Calculated properties

- hydroxylated monoclinic HfO2(-111), with 2.3 terminal OH, 2.3 bridging OH and 2.3 H2O per nm², reacted Hf(NEtMe)4 (turned into C12H33HfN4 (with H from the slab, on Hf and O)), coverage 0.76 per nm²: r2SCAN on r2SCAN+rVV10 geometries (remark: other products may be lower) ΔE_vac relative to the adsorbate-free surface -0.53 eV